Calculated properties

## amorphous In-Zn oxide (In:Zn = 1:2), Zn atom (bonded to 4 O; 3.13 Å from the defect) at an O vacancy holding two H (charge 0; as two H on metals; the missing O was bonded to 1 In and 3 Zn; nearest metals Zn at 1.9 Å, Zn at 2.0 Å, In at 2.1 Å, Zn at 2.7 Å and Zn at 2.9 Å)
HSE06 on r²SCAN geometries results
remark: such values missed their lab check; a learned potential made the glass
C_Q (e²qQ/h) of ⁶⁷Zn: 14.2 MHz

## amorphous Ga-Zn oxide (Ga:Zn = 1:1), Zn atom (bonded to 4 O; 3.67 Å from the defect) at an O vacancy (charge +2; the missing O was bonded to 1 Ga and 3 Zn; nearest metals Ga at 2.1 Å, Zn at 2.2 Å, Zn at 2.3 Å, Zn at 2.4 Å and Zn at 3.7 Å)
HSE06 on r²SCAN geometries results
remark: such values missed their lab check; a learned potential made the glass
C_Q (e²qQ/h) of ⁶⁷Zn: 32.9 MHz